crystal, method, remark, activation enthalpy at 298 K (one step) [kJ/mol]
gas-phase reaction SiH2Cl2 → SiCl2 + H2, RPBE//PBE0-D3(BJ), the same calculation in ωB97M-V missed its lab check on main-group barriers, 271.7